Computed values

r2SCAN+rVV10 gives AlGa₃N₄ in #6 an a-axis lattice thermal conductivity at 300 K (r2SCAN, phonon BTE) of 130.63 W m-1 K-1, a lattice thermal conductivity along the b axis at 300 K (BTE, r2SCAN) of 170.90 W m-1 K-1, a r2SCAN BTE lattice thermal conductivity along c at 300 K of 136.97 W m-1 K-1, a phonon mean-free-path at a normalised accumulated thermal conductivity of 0.5 at 300 K (Peierls–Boltzmann equation, r²SCAN) of 591.1 nm, an isotopically pure average lattice thermal conductivity at 300 K (r2SCAN, BTE) of 158.19 W m-1 K-1 and a relative weight of four-phonon processes in the scattering of heat-conducting phonons at 300 K (r2SCAN Boltzmann transport) of 2.8 %.
HSEsol predicts that Cd4SeS3 in Pmn21 has an optical permittivity ε_opt of 5.44, a frequency of the softest optical mode at the Brillouin-zone center of 40 cm^-1 and a maximum zone-center phonon frequency with LO-TO splitting of 303 cm^-1.